Calculated properties

1. low-density non-crystalline InGaZnO₄ (mass density 4.75 g/cm³), O atom (of a hydroxyl; neighbours Zn at 2.00 Å (which has 3 O), Zn at 2.04 Å (5 O); H at 0.968 Å; 0.97 Å from the defect) at interstitial H (charge -1; as a hydroxyl; nearest metals Zn at 2.5 Å, Zn at 2.5 Å, Zn at 3.2 Å, Ga at 3.6 Å and In at 3.6 Å): r²SCAN (remark: such values missed their lab check; a learned potential made the glass; metals trap two of the electrons, and in HSE06 such forms are almost never as stable as charge +1) quadrupole coupling C_Q of ¹⁷O -6.89 MHz, field-gradient asymmetry η 0.35